W4SeS7 (R3m, rhombohedral), +1% biaxial strain in the (0001) plane
functional: PBE+D3(BJ)
energy relative to the unstrained cell: 3.143 meV/atom
mean in-plane stress, positive in tension: 2.802 GPa

MoSSe, two-dimensional crystal, -1% biaxial strain in its plane
functional: SevenNet-0 (machine-learned potential)
energy relative to the unstrained cell: 2.851 meV/atom
mean in-plane stress, positive in tension: -1.534 N/m

PtCo2Ni (P3m1, trigonal), -1.6% uniaxial strain along [1-100]
functional: MACE-MPA-0 (machine-learned potential)
energy relative to the unstrained cell: 2.729 meV/atom
uniaxial stress, positive in tension: -4.372 GPa

antifluorite K2O (Fm-3m), +0.8% uniaxial strain along [111]
functional: DFT (PBEsol)
energy relative to the unstrained cell: 0.077 meV/atom
uniaxial stress, positive in tension: 0.187 GPa

Ge9Si5 (R3m, rhombohedral), -1.6% biaxial strain in the (0001) plane
functional: Tersoff (force field)
energy relative to the unstrained cell: 6.987 meV/atom
mean in-plane stress, positive in tension: -3.302 GPa

Hg2Zn2SeSTe2 (P3m1, trigonal), -1.5% uniaxial strain along [0001]
functional: DFT (PBEsol)
energy relative to the unstrained cell: 1.599 meV/atom
uniaxial stress, positive in tension: -1.188 GPa

β-silicon carbide, -1% biaxial strain in the (001) plane
functional: SCAN
energy relative to the unstrained cell: 3.138 meV/atom
mean in-plane stress, positive in tension: -4.777 GPa

TiW (Cmmm, orthorhombic), +2.4% shear strain between [010] and [100]
functional: PET-MAD-S 1.6 (machine-learned potential)
energy relative to the unstrained cell: 2.293 meV/atom
shear stress: 1.929 GPa

SiGe (Cm), +3% uniaxial strain along [100], other dimensions held
functional: PET-OMat-S (machine-learned potential)
energy relative to the unstrained cell: 9.576 meV/atom
uniaxial stress, positive in tension: 4.196 GPa

Li4AgF5 (R-3m, rhombohedral), +3% biaxial strain in the (0001) plane
functional: DFT (PBE)
energy relative to the unstrained cell: 6.351 meV/atom
mean in-plane stress, positive in tension: 3.751 GPa

In2GeSiO7 (Cm, monoclinic), +2% uniaxial strain along [010]
functional: SevenNet-l3i5 (machine-learned potential)
energy relative to the unstrained cell: 1.744 meV/atom
uniaxial stress, positive in tension: 2.179 GPa

In2GaAlN4 (P3m1), -1.6% biaxial strain in the (0001) plane
functional: MACE-MPA-0 (machine-learned potential)
energy relative to the unstrained cell: 5.869 meV/atom
mean in-plane stress, positive in tension: -4.507 GPa

CSi3 (R3m, rhombohedral), +2.4% biaxial strain in the (0001) plane
functional: DFT (PBE)
remark: doubtful
energy relative to the unstrained cell: 7.249 meV/atom

Cs2RbTaO8 (I-42m, tetragonal), +1% biaxial strain in the (001) plane
functional: SevenNet-0 (machine-learned potential)
energy relative to the unstrained cell: 0.582 meV/atom
mean in-plane stress, positive in tension: 0.491 GPa

GaAl2N3 (Cmc21), +1.5% shear strain between [010] and [100]
functional: CHGNet 0.3.0 (machine-learned potential)
energy relative to the unstrained cell: 0.490 meV/atom
shear stress: 0.975 GPa

β-beryllium oxide, +2% biaxial strain in the (001) plane
functional: Tersoff (force field)
energy relative to the unstrained cell: 9.300 meV/atom
mean in-plane stress, positive in tension: 8.640 GPa